Calculated properties

| formula | space group | theory | calculated band-gap energy [eV] |
|---|---|---|---|
| BaCaTaN3 | Cc | r2SCAN meta-GGA | 2.71 |
| K5InSe4 | Pbca | HSE06 hybrid DFT | 2.83 |
| Ti5Be2B8 | Cmmm | r2SCAN meta-GGA | 0.00 |
| WSi4As2P4 | P21/m | rev-vdW-DF2 | 0.00 |
| ZnGaON | P3m1 | G0W0 with spin-orbit coupling | 3.08 |
| Ti3MoN4 | Pm-3m | r2SCAN meta-GGA | 0.00 |
| ordered Sn0.5Ge0.5Se0.5S0.5 | Pmc2_1 | HSE06 hybrid DFT | 1.35 |
| ZrTa2O7 | I-4m2 | HSE06 hybrid DFT | 4.08 |